Computed values

Crystal; Symmetry; Case; Theory; Result
rhombohedral YCuOS; R-3m; -; r²SCAN; "volumetric mass density 5.412 g cm⁻³; avg. NN distance rNN 2.310 Å; lattice constant a 3.797 Å; length of lattice vector c 29.57 Å; average Y-site bond length (4 nearest neighbors) 2.271 Å"
tetragonal Pd-Au-Mg-Cd compound Pd6Au2Mg3Cd; I4mm; -; r2SCAN+rVV10; electronic DOS in a window of about ±0.4 eV centered on the Fermi energy 0.276 states/eV per atom
rhombohedral GaBP2; R3m; -; LDA; atomic volume 15.5 Å³/atom
orthorhombic Be4Se3S; Amm2; -; HSE06; "Γ-point frequency of the computational cell's topmost phonon branch 589.7 cm⁻¹; alloy formation enthalpy from the P42/mnm parent compounds BeS and BeSe 10.88 meV/atom"
Ag2GaAlO4; P-3m1; -; PBEsol; calculated minimum direct energy gap 2.284 eV
orthorhombic GaAl2P3 (gallium aluminum phosphide); Imm2; -; PET-MAD-S 1.6 (machine-learned potential); "arithmetic mean of the Voigt and Reuss shear moduli 48.09 GPa; E_Hill 120.1 GPa; VRH Poisson's ratio 0.249; Vickers hardness predicted by an empirical model 7.262 GPa; polycrystalline P-wave velocity 7.002 km/s; transverse sound velocity vt of the polycrystalline aggregate 4.049 km/s"
Nb4MoN5; Amm2; -; MACE-MPA-0 (machine-learned potential); lowest optical phonon frequency at Γ (imaginary shown as negative) 147.7 cm⁻¹
hexagonal SnSi3 (tin silicide); P-6m2; +1% strain along [0001], no Poisson relaxation; GFN1-xTB (tight binding); "elastic strain energy 1.138 meV/atom; uniaxial stress (+ tensile, − compressive) 1.425 GPa"